First-principles data

ordered Hf0.5Zr0.5O2 in #7, pair made of a Ta substitutional on Hf and a Sr substitutional on Hf, ordered alloy, lowest-energy configuration for each charge state by HSE06 (remark: the spin is unsure; the pair may not be bound; the supercell may bias an open shell's anisotropy; its two charges lie on unlike sites or axes; not checked against measurements) → thermodynamic transition level ε(-2/-3) relative to the valence band maximum at a hydrostatic volumetric strain of -1.5% 5.348 eV, thermodynamic transition level ε(-2/-3) relative to the valence band maximum at a hydrostatic volumetric strain of +1.5% 5.255 eV, (-2/-3) charge transition level above the VBM at -2% biaxial strain in the (001) plane 5.197 eV, (-2/-3) charge transition level above the VBM at +2% biaxial strain in the (001) plane 5.307 eV, defect level E(-2/-3) − Ev, uniaxially stressed along [100] to -1% strain 5.297 eV, defect level E(-2/-3) − Ev, uniaxially stressed along [100] to +1% strain 5.301 eV
hexagonal lanthanum(III) oxide, pair made of a N substitutional on O and a Ge substitutional on La, lowest-energy structure taken separately for each charge by HSE06 (remark: not checked against measurements) → thermodynamic transition level ε(+2/0) relative to the valence band maximum at a hydrostatic volumetric strain of -1.5% 2.038 eV, thermodynamic transition level ε(+2/0) relative to the valence band maximum at a hydrostatic volumetric strain of +1.5% 2.053 eV, (+2/0) charge transition level above the VBM at -2% biaxial strain in the (001) plane 1.967 eV, (+2/0) charge transition level above the VBM at +2% biaxial strain in the (001) plane 2.023 eV, defect level E(+2/0) − Ev in the most stable orientation, uniaxially stressed along [100] to -1% strain 2.039 eV, defect level E(+2/0) − Ev in the most stable orientation, uniaxially stressed along [100] to +1% strain 2.081 eV
monoclinic gallia, pair made of a Mg substitutional on Ga and a Be substitutional on Ga, lowest-energy structure taken separately for each charge by HSE06 (remark: the supercell may bias an open shell's anisotropy; not checked against measurements) → thermodynamic transition level ε(0/-1) relative to the valence band maximum at a hydrostatic volumetric strain of -1.5% 1.383 eV, thermodynamic transition level ε(0/-1) relative to the valence band maximum at a hydrostatic volumetric strain of +1.5% 1.494 eV, (0/-1) charge transition level above the VBM at -2% biaxial strain in the (001) plane 1.430 eV, (0/-1) charge transition level above the VBM at +2% biaxial strain in the (001) plane 1.380 eV, defect level E(0/-1) − Ev, uniaxially stressed along [100] to -1% strain 1.482 eV, defect level E(0/-1) − Ev, uniaxially stressed along [100] to +1% strain 1.396 eV
monoclinic zirconium oxide, pair made of an Y substitutional on Zr and a Ge substitutional on Zr, lowest-energy structure taken separately for each charge by HSE06 (remark: the pair may not be bound; its two charges lie on unlike sites or axes; not checked against measurements) → thermodynamic transition level ε(-1/-3) relative to the valence band maximum at a hydrostatic volumetric strain of -1.5% 4.208 eV, thermodynamic transition level ε(-1/-3) relative to the valence band maximum at a hydrostatic volumetric strain of +1.5% 3.956 eV, (-1/-3) charge transition level above the VBM at -2% biaxial strain in the (001) plane 4.489 eV, (-1/-3) charge transition level above the VBM at +2% biaxial strain in the (001) plane 3.725 eV, defect level E(-1/-3) − Ev, uniaxially stressed along [100] to -1% strain 4.149 eV, defect level E(-1/-3) − Ev, uniaxially stressed along [100] to +1% strain 3.995 eV
4H-carborundum, pair made of a vanadium substitutional on Si and a Cl substitutional on C, lowest-energy structure taken separately for each charge by HSE06 (remark: the spin is unsure; not checked against measurements) → thermodynamic transition level ε(+2/+1) relative to the valence band maximum at a hydrostatic volumetric strain of -1.5% 2.210 eV, thermodynamic transition level ε(+2/+1) relative to the valence band maximum at a hydrostatic volumetric strain of +1.5% 2.149 eV, (+2/+1) charge transition level above the VBM at -2% biaxial strain in the (001) plane 2.148 eV, (+2/+1) charge transition level above the VBM at +2% biaxial strain in the (001) plane 2.008 eV, defect level E(+2/+1) − Ev in the most stable orientation, uniaxially stressed along [100] to -1% strain 2.113 eV, defect level E(+2/+1) − Ev in the most stable orientation, uniaxially stressed along [100] to +1% strain 2.122 eV
α-aluminium oxide in #167, pair made of a Cu interstitial and a Ca substitutional on Al, lowest-energy structure taken separately for each charge by HSE06 (remark: the supercell may bias an open shell's anisotropy; not checked against measurements) → thermodynamic transition level ε(+1/0) relative to the valence band maximum at a hydrostatic volumetric strain of -1.5% 3.114 eV, thermodynamic transition level ε(+1/0) relative to the valence band maximum at a hydrostatic volumetric strain of +1.5% 3.176 eV, (+1/0) charge transition level above the VBM at -2% biaxial strain in the (001) plane 3.274 eV, (+1/0) charge transition level above the VBM at +2% biaxial strain in the (001) plane 2.773 eV, defect level E(+1/0) − Ev in the most stable orientation, uniaxially stressed along [100] to -1% strain 3.180 eV, defect level E(+1/0) − Ev in the most stable orientation, uniaxially stressed along [100] to +1% strain 3.092 eV
zinc(II) oxide, pair made of a S substitutional on O and a Na substitutional on Zn, lowest-energy structure taken separately for each charge by HSE06 (remark: not checked against measurements) → thermodynamic transition level ε(+3/+1) relative to the valence band maximum at a hydrostatic volumetric strain of -1.5% 0.770 eV, thermodynamic transition level ε(+3/+1) relative to the valence band maximum at a hydrostatic volumetric strain of +1.5% 0.891 eV, (+3/+1) charge transition level above the VBM at -2% biaxial strain in the (001) plane 0.762 eV, (+3/+1) charge transition level above the VBM at +2% biaxial strain in the (001) plane 0.906 eV, defect level E(+3/+1) − Ev in the most stable orientation, uniaxially stressed along [100] to -1% strain 0.781 eV, defect level E(+3/+1) − Ev in the most stable orientation, uniaxially stressed along [100] to +1% strain 0.806 eV
bixbyite indium sesquioxide, Ga substitutional on In, lowest-energy structure taken separately for each charge by HSE06 (remark: the supercell may bias an open shell's anisotropy; not checked against measurements) → thermodynamic transition level ε(+1/0) relative to the valence band maximum at a hydrostatic volumetric strain of -1.5% 0.200 eV, thermodynamic transition level ε(+1/0) relative to the valence band maximum at a hydrostatic volumetric strain of +1.5% 0.264 eV, thermodynamic transition level +1/0 above the valence band edge for -2% biaxial strain on (001), in the most stable defect orientation 0.269 eV, thermodynamic transition level +1/0 above the valence band edge for +2% biaxial strain on (001), in the most stable defect orientation 0.325 eV, defect level E(+1/0) − Ev in the most stable orientation, uniaxially stressed along [110] to -1% strain 0.233 eV, defect level E(+1/0) − Ev in the most stable orientation, uniaxially stressed along [110] to +1% strain 0.243 eV